Simulation summary

1. Mn1 S4 Y2 [Cmc2₁], spins ferromagnetic: HSE magnetic moment per atom 0.71 Bohr magnetons per atom
2. K2NiF4-type Ca₂GeO₄, +0.75% biaxial strain in the (100) plane: WC electron band mass 0.42 mₑ
3. C1 Cd3 Mn9 N2 [P-3m1]: SevenNet-0 (machine-learned potential) lowest ω_opt(Γ) (< 0 if imaginary) 65.73 cm^-1
4. Cd1 Sn1 Te4 Zn2 [I-4]: PET-MAD-S 1.6 (machine-learned potential) volume 34.0 A^3/atom
5. Ba4 Ni1 [Fdd2]: PET-OMat-S (machine-learned potential) isotropic shear modulus μ (Hill approximation) 4.22 GPa, Hill Young's modulus EH 11.14 GPa, polycrystalline Poisson's ratio ν (Hill average) 0.320, aggregate compressional wave velocity VP 2.016 km/s, polycrystalline transverse sound velocity 1.037 km/s, Debye temperature (elastic) 92.93 K
6. B1 In4 N1 Sb4 [R3m]: PET-OMat-S (machine-learned potential) lowest ω_opt(Γ) (< 0 if imaginary) 19.19 cm^-1
7. Bi5 In1 Sr2 [I4/mmm], started as Fmmm: HSE03 volume 31.6 A^3/atom
8. C2 Cl4 N3 P1 [Cmcm], +0.5% biaxial strain in the (001) plane: rVV10 volume 19.2 A^3/atom
9. Mo1 Se6 W2 [P-6m2], +1.5% biaxial strain in the (0001) plane: r2SCAN+D3(BJ) hole effective mass (harmonic mean over directions) 0.833 mₑ, E(ε) − E(0) 6.430 meV atom⁻¹, half-trace of the in-plane stress tensor (compression negative) 3.271 GPa
10. W6PtNi [P4/mmm]: MACE-MPA-0 (machine-learned potential) heat of formation 0.07 eV/atom
11. Al3 Ni1 Pt1 Rh1 [Cmmm]: PET-OMAD-S (machine-learned potential) total-energy difference E − E(ordered I4/mmm) 4.822 meV atom⁻¹
12. La3Al15Ge5O37 [Cc]: GGA-PBEsol (remark: doubtful: the cell isn't fully relaxed) electron band mass 0.47 mₑ
13. Nb1 W1 [Cmme]: GGA-PBEsol heat of formation -0.05 eV/atom
14. Al1 V4 [Fmmm]: r²SCAN volume 13.6 A^3/atom
15. F1 Ge1 H5 Rb2 [I4mm]: HSE calculated VBM–CBM gap 2.80 eV
16. Ag6 As1 O8 P1 [R3], -4.5% biaxial strain in the (10-10) plane, other dimensions held: HSE (remark: doubtful) E(ε) − E(0) 34.72 meV atom⁻¹, half-trace of the in-plane stress tensor (compression negative) -8.858 GPa